Calculated properties

Q: What does PBEsol give for Fe5Si2Ge [I4/mmm]?
A: The mixing enthalpy with respect to Im-3m Fe5Si3 and Im-3m Fe5Ge3 is 14.10 meV atom⁻¹.